Calculated properties

Calculations on monoclinic ZnSnAsP (space group No. 9) with HSE06 yield a calculated band gap of 1.2 eV. Calculations on a (0001) slab of hexagonal cadmium oxide (space group No. 194) with r2SCAN yield an ionization energy of 5.3 eV. With r2SCAN+rVV10, we obtain for orthorhombic Ca3AlSb3 (space group No. 62) a volume of 29 Å³ per atom. With isotropic Eliashberg theory in r2SCAN, we obtain for orthorhombic HfPt3 (space group No. 59) a superconducting temperature by isotropic Eliashberg theory in r2SCAN of 0.0 K.